Simulation summary

At the DFT-PBEsol level, CdIn2SiO6 (R3) shows a static k value of 14.7.